crystal & case & theory & remark & C 1s core-level shift (CLS) with respect to carbon bonded to 3 H and one O in the free methanol molecule [eV] \\
\hline
hydroxylated monoclinic HfO2(-111), with 2.3 terminal OH, 2.3 bridging OH and 2.3 H2O per nm² & C atom (bonded to 3 H and O) of intact adsorbed MeOH, coverage 0.76 per nm² & PBEsol ΔSCF on r²SCAN+rVV10 geometries & not checked against measurements & -0.59 \\